At the PBEsol level, MnGaSi (I4/mmm, #139) (+2% biaxial strain in the (001) plane) shows a lowest zone-center optical phonon frequency (negative if imaginary) of 79.62 1/cm.

At the PBEsol level, RuLaBa₂O₆ (P1̄) (+0.5% biaxial strain in the (100) plane) (remark: not the ground state) shows a lowest zone-center optical phonon frequency (negative if imaginary) of 56.23 1/cm.

At the MACE-MPA-0+D3(BJ) (machine-learned potential) level, MgIn2SnAs4 (I-42m) (at 2 GPa) shows a lowest zone-center optical phonon frequency (negative if imaginary) of 42.82 1/cm.

According to rVV10, BaSn2I6 (R-3m) has a lowest zone-center optical phonon frequency (negative if imaginary) of 16.62 1/cm.

At the r2SCAN level, cubic BaFeO3 (Pm-3m) (+2.4% biaxial strain in the (111) plane, other dimensions held) shows a lowest zone-center optical phonon frequency (negative if imaginary) of -179.5 1/cm.

At the HSEsol level, Al$_{4}$AsSbBi$_{2}$ (P2/m, #10) (at 2 GPa) shows a lowest zone-center optical phonon frequency (negative if imaginary) of -34.63 1/cm.

At the MACE-MPA-0 (machine-learned potential) level, MnRh$_{2}$Al$_{3}$ (P4/mmm, #123) shows a lowest zone-center optical phonon frequency (negative if imaginary) of 100.4 1/cm.

At the r2SCAN+D4 level, CdSrO₂ (P3₁21) (on the lattice of SrZnO2) shows a lowest zone-center optical phonon frequency (negative if imaginary) of -81.61 1/cm, an average high-frequency dielectric constant of 4.185, a directionally averaged long-wavelength refractive index of 2.046 and a birefringence (n$_{e}$ − n$_{o}$) of -0.008.